Simulation summary

- gaseous Pt(CH3)2Cl2(CO)2: ωB97X-D3(BJ) dipole moment 1.60 D
- gaseous Rh(CH2CHCHCH2)Br: ωB97X-D3(BJ) dipole moment 5.61 D
- gaseous Cu(vtms)(OOH), vtms: vinyltrimethylsilane, SiC5H12: ωB97X-D3(BJ) dipole moment 4.18 D
- gaseous SiH2IOC(CH3)(O): ωB97X-D3(BJ) dipole moment 2.47 D